Computed values

Compound, Symmetry, System, Method, E_vac − E_F [eV]
(001)-oriented Ti4CO5 surface, No. 12, -, r2SCAN, 4.9
(10-1)-oriented TiTa5C3 surface, No. 12, -, r2SCAN, 3.7
LaFe2H6, P6/mmm, (11-23) surface, r2SCAN, 3.2
(310)-oriented Ti4MoN4 surface, No. 87, -, r2SCAN, 3.0
(211)-oriented Tb2Rh3Ga5 surface, No. 72, -, r2SCAN, 4.0
(112)-oriented LaTh2Si6 surface, No. 141, -, r2SCAN, 3.6
(11-24)-oriented Ir3Si2 surface, No. 187, -, r2SCAN, 4.9
(010)-oriented Fe3Ni8 surface, No. 12, -, r2SCAN, 4.7
(110)-oriented Sc3CdN surface, No. 221, -, r2SCAN, 2.7
YFe6Ga6, Immm, (011) surface, r2SCAN, 4.2
Nb3Ir, Pm-3n, (110) surface, r2SCAN, 4.0
Fe2CoB2, P4/mbm, (301) surface, r2SCAN, 4.9